DFT results

Calculations on a Ga dangling bond (backed by two Sb and one O) with added H near the interface of Al2O3 on Ga-terminated GaSb(001) (0.0 Å below interface 1 on the GaSb side, top Al₂O₃/cation-terminated GaSb(001) interface) with DFT (r2SCAN) (remark: one site in one model; a lower structure may be missing; not checked against measurements) yield a binding energy (positive if bound) relative to interstitial H 7.5 Å into the GaSb (Fermi level at the VBM of GaSb) of 1.72 eV, a binding energy (positive if bound) relative to interstitial H 7.5 Å into the GaSb (Fermi level at mid-gap of GaSb) of 1.88 eV and a binding energy (positive if bound) relative to interstitial H 7.5 Å into the GaSb (Fermi level at the CBM of GaSb) of 1.72 eV.